Cl diffusion along the coincidence interface of Mo(110) with Si-terminated 3C-SiC(111) (matched at 6:5 surface cells, rotated by 19.5°, SiC strained by 2.3% and 0.2%) was studied in RPBE (remark: the same calculation in r2SCAN missed its lab check; an idealized interface; may depend on the cell's width), where its activation energy in the easiest direction minus the bulk value equals -0.72 eV and its activation energy in the easiest direction minus the bulk value, plus the segregation energy equals -2.97 eV.

Ti diffusion along the Σ11 (113)[1-10] symmetric tilt grain boundary in fcc Al was studied in RPBE (remark: the same calculation in r2SCAN missed its lab check; may depend on the cell's width), where its activation energy in the easiest direction minus the bulk value equals -0.49 eV and its activation energy in the easiest direction minus the bulk value, plus the segregation energy equals -0.54 eV.

Ru diffusion along the Mo(110)/Ti-terminated TiN(111) coincidence interface (matched at 14:13 surface cells, rotated by 0.8°, TiN strained by 0.2% and -2.7%) was studied in PBEsol (remark: the same calculation in r2SCAN missed its lab check; an idealized interface; may depend on the cell's width), where its activation energy in the easiest direction minus the bulk value equals 0.13 eV and its activation energy in the easiest direction minus the bulk value, plus the segregation energy equals -0.46 eV.

Within RPBE, Nb diffusion along the Σ17 (530)[001] symmetric tilt grain boundary in bcc Mo (remark: the same calculation in r2SCAN missed its lab check; may depend on the cell's width) is found to have an activation energy in the easiest direction minus the bulk value of -1.08 eV and an activation energy in the easiest direction minus the bulk value, plus the segregation energy of -1.25 eV.

Within RPBE, Ru diffusion along the coincidence interface of Cu(111) with β-Si3N4(0001) (matched at 9:1 surface cells, rotated by 0°, Si3N4 strained by -0.3% and -0.3%) (remark: the same calculation in r2SCAN missed its lab check; an idealized interface; may depend on the cell's width) is found to have an activation energy in the easiest direction minus the bulk value of -0.03 eV and an activation energy in the easiest direction minus the bulk value, plus the segregation energy of -0.41 eV.

Co diffusion along the Σ17 (410)[001] symmetric tilt grain boundary in fcc Cu was studied in r2SCAN (remark: this method missed its lab check; may depend on the cell's width), where its activation energy in the easiest direction minus the bulk value equals -1.31 eV and its activation energy in the easiest direction minus the bulk value, plus the segregation energy equals -1.43 eV.